Computed values

Crystal & Case & Functional & Remark & Result \\
\hline
a free-standing (111) film of 5 cation layers cut from cubic P-43m HfO2 & in-plane lattice relaxed, with areas as cut, bare, held to its symmetry & r2SCAN+rVV10 & not checked against measurements; keeps its phase only while its symmetry is held & avg. O bond length (O CN = 3, lower-E_vac side) 2.17 Å; average QTAIM atomic charge of O coordinated to 3 cations at the surface with the lower vacuum level -1.34 e; avg. O bond length (O CN = 4, lower-E_vac side) 2.19 Å; average QTAIM atomic charge of O coordinated to 4 cations at the surface with the lower vacuum level -1.35 e \\
free-standing α-Al2O3(11-20) slab (corundum, R-3c) with 6 cation layers & Miller indices referred to a 4.8 × 4.8 × 13.0 Å cell, 1 H2O adsorbed per 36 Å² surface cell on each side & r2SCAN+rVV10 & not checked against measurements & mean bond length of surface oxygen with 3 cation neighbours 1.84 Å; average q_Bader of surface O bound to 3 cations -1.65 e; mean bond length of surface oxygen with 4 cation neighbours 1.93 Å; average q_Bader of surface O bound to 4 cations -1.68 e; average M–OH bond length for surface OH coordinated to 2 cations 1.87 Å; average Bader charge per surface OH group with 2 cation neighbors -0.85 e \\
wurtzite ZnO (0001) slab model (space group P63mc, 3 cation layers, no substrate) & bare, faces named by its polarization as cut & r2SCAN+rVV10 & not checked against measurements; the film left that phase as it relaxed, and what it became depends on the search & mean M–(μ_3-O) bond distance on the face with negative bound charge 1.87 Å; mean QTAIM charge of O coordinated by 3 cations at the negative-polarization surface -1.26 e \\
unsupported (110) nanosheet comprising 8 cationic layers of orthorhombic Pca21-ZrO2 & polar axis along c, 2 H2O adsorbed on each surface per 37 Å² cell & r2SCAN+rVV10 & not checked against measurements & mean bond length of surface oxygen with 3 cation neighbours 2.10 Å; average q_Bader of surface O bound to 3 cations -1.32 e; mean surface M–(μ_1-OH) distance 1.99 Å; avg. OH Bader charge (at the surface, bound to 1 cation) -0.67 e; average M–OH bond length for surface OH coordinated to 2 cations 2.19 Å; average Bader charge per surface OH group with 2 cation neighbors -0.70 e \\
slab model of the orthorhombic Pbcn Hf0.5Zr0.5O2 (001) surface (free-standing, 6 cation layers) & hkl relative to a 5.0 Å × 5.7 Å × 5.2 Å cell, alternating Hf and Zr cation planes, each surface covered with 2 H2O per 28 Å² cell & r2SCAN+rVV10 & not checked against measurements & mean bond length of surface oxygen with 3 cation neighbours 2.09 Å; average q_Bader of surface O bound to 3 cations -1.33 e; mean surface M–(μ_1-OH) distance 2.05 Å; avg. OH Bader charge (at the surface, bound to 1 cation) -0.68 e; average M–OH bond length for surface OH coordinated to 2 cations 2.13 Å; average Bader charge per surface OH group with 2 cation neighbors -0.69 e \\
a free-standing (110) film of 4 cation layers cut from rutile (P42/mnm) TiO2 & 2×1 cell, with 2 HF taken up on each face per 38 Å² cell & r2SCAN+rVV10 & not checked against measurements & mean bond length of surface oxygen with 3 cation neighbours 1.96 Å; average q_Bader of surface O bound to 3 cations -1.19 e; mean surface M–(μ_1-H2O) distance 2.18 Å; avg. H2O Bader charge (at the surface, bound to 1 cation) 0.07 e \\
free-standing β-Ga2O3 (100) slab (C2/m phase) with 8 cation layers & pristine surface, indexed using lattice parameters 12.2, 3.0 and 5.8 Å & r2SCAN+rVV10 & not checked against measurements & mean bond length of surface oxygen with 3 cation neighbours 1.95 Å; average q_Bader of surface O bound to 3 cations -1.27 e \\
a free-standing (110) film of 8 cation layers cut from cubic (fluorite, Fm-3m) CeO2 & with 2 H2O taken up on each face per 42 Å² cell & r2SCAN+rVV10 & not checked against measurements & mean bond length of surface oxygen with 3 cation neighbours 2.28 Å; average q_Bader of surface O bound to 3 cations -1.14 e; mean surface M–(μ_1-OH) distance 2.27 Å; avg. OH Bader charge (at the surface, bound to 1 cation) -0.67 e; average M–OH bond length for surface OH coordinated to 3 cations 2.51 Å; average Bader charge per surface OH group with 3 cation neighbors -0.66 e \\
free-standing (01-11) film of 3 cation layers cut from hexagonal (P-3m1) La2O3 & pristine surface, indexed using lattice parameters 3.9, 3.9 and 6.1 Å & r2SCAN+rVV10 & not checked against measurements & mean bond length of surface oxygen with 3 cation neighbours 2.34 Å; average q_Bader of surface O bound to 3 cations -1.37 e; mean bond length of surface oxygen with 4 cation neighbours 2.37 Å; average q_Bader of surface O bound to 4 cations -1.35 e; mean bond length of surface oxygen with 5 cation neighbours 2.71 Å; average q_Bader of surface O bound to 5 cations -1.45 e \\